Simulation summary

Sr4Ni2Ti2O11 (I4/mmm) | r2SCAN | net moment 0.0 μB per atom